Ti3NO2 (space group P-3m1) | RPA@r2SCAN | ΔHf: -2.29 eV atom⁻¹
CoMoNb (space group Cm), Cm-ordered | DFT-PBEsol | ΔHf: 0.11 eV atom⁻¹
Ga₅NiSc (space group P4/mmm) | DFT-PBEsol | ΔHf: -0.49 eV atom⁻¹
V₄WC₅ (space group P3m1) | DFT-r2SCAN | ΔHf: -0.10 eV atom⁻¹